Computed values

compound & functional & remark & result \\
\hline
tetragonal LaOBr(001)/t-HfO2(001) & r2SCAN+rVV10 & - & work per unit area to separate the interface into two free surfaces 0.22 J m⁻²; shortest interatomic distance across the interface 2.99 Å; interfacial dipole -0.20 eV \\
Dy on a c-BN(110) substrate & r2SCAN with HSE06 band edges & this method failed its lab check; 4f levels left out & n-SBH 3.18 eV; p-SBH 2.60 eV \\
Er3Si5 on an AlN(000-1) substrate & r2SCAN with HSE06 band edges & this method failed its lab check; 4f levels left out & n-SBH 1.87 eV; p-SBH 3.74 eV \\
KTaO3/BaTiO3 (substrate: KTaO3(001)) & a dielectric-dependent hybrid+SOC & this method failed a lab check: barrier for electrons & conduction band offset of BaTiO3 with respect to KTaO3 -0.214 eV \\
TiO2(100) [P4_2/mnm]/rhombohedral ZnPtF6(11-20) interface & r2SCAN+rVV10 with HSE06 band edges & - & valence band offset of TiO2 with respect to ZnPtF6 1.28 eV; conduction band offset of TiO2 with respect to ZnPtF6 0.39 eV \\
InAlAs (In fraction 0.5625)/GaAsSb (Sb fraction 0.5) (substrate: InP(001)) & HSE06+SOC & - & conduction band offset of GaAs0.5Sb0.5 with respect to In0.5625Al0.4375As 0.062 eV; valence band offset of In0.5625Al0.4375As with respect to GaAs0.5Sb0.5 -0.614 eV; theoretical band gap of In0.5625Al0.4375As 1.293 eV; theoretical band gap of GaAs0.5Sb0.5 0.741 eV \\
GaAs/Hg0.5Mg0.5S0.875Te0.125 (substrate: Cd0.625Mg0.375S(110)) & HSE06+SOC & this method failed a lab check: barrier for electrons & conduction band offset of Hg0.5Mg0.5S0.875Te0.125 with respect to GaAs -0.123 eV \\
Sc(0001) on a LiNbO3(11−20) substrate & r2SCAN+rVV10 & this method failed its lab check & reversible work per unit area to separate the interface into two free surfaces 3.08 J m⁻²; min(W_sep, 2γ_metal) 3.00 J m⁻²; contact angle 0 ° \\
CuGa2 on Ge(110) & r2SCAN with HSE06 band edges & this method failed its lab check & n-SBH 0.69 eV; p-SBH -0.03 eV \\
R-3m RbTbS2(10-14) on P21/c As2Se3(010) & r2SCAN+rVV10 with HSE06 band edges & 4f levels left out & valence band offset of RbTbS2 with respect to As2Se3 0.10 eV; conduction band offset of RbTbS2 with respect to As2Se3 1.26 eV \\
InGaP2–amorphous Sr0.8Hf0.2O1.2 interface & dielectric-dependent PBE0 & a learned potential made the glass; this method failed its lab check & theoretical band gap of the dielectric 4.817 eV \\
TiAl3 on a diamond(111) substrate & r2SCAN with HSE06 band edges & this method failed its lab check & n-SBH 4.24 eV; p-SBH 1.06 eV \\
Pt3Sn(111)–1L WSe2 interface & r2SCAN+rVV10 & - & energy per unit area to separate the interface into unrelaxed slabs 0.782 J m⁻²; vertical distance between the monolayer and the surface 2.769 Å; contact work function 5.253 eV; VL shift on addition of the two-dimensional layer -0.787 eV \\
Ge/SiGe (Ge fraction 0.875) (substrate: Ge0.875Sn0.125(001)) & HSE06+SOC & - & conduction band offset of Si0.125Ge0.875 with respect to Ge 0.089 eV; valence band offset of Ge with respect to Si0.125Ge0.875 0.062 eV; theoretical band gap of Ge 0.401 eV; theoretical band gap of Si0.125Ge0.875 0.552 eV \\
P63/m Nb3S4(10-10) on F-43m BeS(110) & r2SCAN+rVV10 & - & shortest interatomic distance across the interface 2.10 Å; interfacial dipole -0.42 eV \\
SbI3 (2L) & r2SCAN+rVV10 & this method failed a lab check: normal stiffness & interfacial normal stiffness 33.2 GPa/nm \\